Computed values

According to PBEsol ΔSCF on r2SCAN+rVV10 geometries, a surface Ru atom (bonded to 9 Ru, and to 2 O of the adsorbate; 0.1 Å above the adsorbate-free surface's top heavy atom; one of 2 alike) beside reacted O3 (split into 3 × O (on Ru)) on clean Ru(0001) (coverage 0.99 per nm²) (remark: other products may be lower) has a Ru 3d5/2 core-level binding energy relative to EF (calibrated against one experimental peak) of 280.24 eV and a Ru 3d5/2 BE shift from the substrate signal of 0.25 eV.